First-principles data

Formula, Symmetry, Theory, Result
HfFeRhSn, F-43m, r²SCAN, permittivity at 633 nm (ε1) 5.3; permittivity at 633 nm (ε2) 12
intermetallic Sc₄Rh₂CuAg, R-3m, r²SCAN, nearest neighbours (Sc–Cu) 2.76 Å; nearest neighbours (Sc–Rh) 2.77 Å; nearest neighbours (Sc–Ag) 2.85 Å